Formula  Symmetry  Theory  Result
Ag2SnTeS2  Cmc21  HSE06+D3  calculated smallest valence-to-conduction band separation at the same k-point 1.23 eV; calculated band gap in the presence of spin-orbit coupling 1.17 eV; crystal density 5.59 g/cc; ΔE vs. competing phases 104 meV per atom
BiSbO4  No. 2  HSE  calculated smallest valence-to-conduction band separation at the same k-point 3.42 eV; calculated band gap in the presence of spin-orbit coupling 3.29 eV
ordered MgTe0.8S0.2  No. 119  HSE  calculated smallest valence-to-conduction band separation at the same k-point 3.06 eV
CuVO3  No. 15  HSE  calculated smallest valence-to-conduction band separation at the same k-point 1.96 eV; crystal density 4.31 g/cc; ΔE vs. competing phases 90 meV per atom